DFT results

Compound	System	Method	Remark	Result
Si(001)-(2×1):Cl at an in-plane strain of −3.0%	reaction GeH4(g) + Cl* → H* + GeH3Cl(g) (exchange with a surface group; the two bonds swap partners) at a surface Si atom, 2.22 nm² cell	transition-state theory on ωB97M-V//r²SCAN+rVV10 with a CCSD(T) cluster correction	not checked against measurements	log10 of the rate of crossing the barrier in s⁻¹ (from the gas at 1 Torr, per free site, 400 °C) -10.6; log10 of the rate of crossing the barrier in s⁻¹ (from the gas at 1 Torr, per free site, 600 °C) -7.4; log10 of the rate of crossing the barrier in s⁻¹ (from the gas at 1 Torr, per free site, 800 °C) -5.4; log10 of the rate of crossing the barrier in s⁻¹ (from the gas at 1 Torr, per free site, 1000 °C) -4.0
hydroxylated α-cristobalite SiO2(101) with 4.9 single silanols per nm²	reaction O-SiH2I* + O3 → O-SiHI(OOOH)* (oxidant's insertion; following O-H* + SiH2I2 → O-SiH2I* + HI; the grafted Si is bonded to one O of the surface), 1.63 nm² cell	transition-state theory on r²SCAN+rVV10	not checked against measurements; one determinant describes ozone poorly	log10 of the rate of crossing the barrier in s⁻¹ (from the gas at 1 Torr, per free site, 100 °C) 3.9; log10 of the rate of crossing the barrier in s⁻¹ (from the gas at 1 Torr, per free site, 200 °C) 3.5; log10 of the rate of crossing the barrier in s⁻¹ (from the gas at 1 Torr, per free site, 300 °C) 3.3; log10 of the rate of crossing the barrier in s⁻¹ (from the gas at 1 Torr, per free site, 400 °C) 3.2; log10 of the rate constant of crossing the barrier in s⁻¹ (from the adsorbed state, 100 °C) 9.9; log10 of the rate constant of crossing the barrier in s⁻¹ (from the adsorbed state, 200 °C) 10.5